Calculated properties

RPBE ΔSCF on r2SCAN+rVV10 geometries predicts that an S atom (bonded to H and C, and to Ti of the surface) of intact adsorbed EtSH on clean TiN(100) (coverage 0.86 × 10¹⁴ cm⁻²) (remark: its lab check passed, but had no case like this) has a BE(S 2p3/2) relative to the Fermi edge with single-line experimental calibration of 164.24 eV.

r2SCAN ΔSCF on r2SCAN+rVV10 geometries gives an S atom (bonded to H and C, and to Hf of the surface; donating an H bond to O) of intact adsorbed EtSH on clean (-111) face of HfO2 in the monoclinic phase (coverage 0.76 × 10¹⁴ cm⁻²) (remark: its lab check passed, but had no case like this; at best metastable, as a reacted form is lower) a binding energy E_b of the sulfur 2p3/2 level with respect to the vacuum level of the surface without adsorbates (calibrated to one measured line) of 168.39 eV.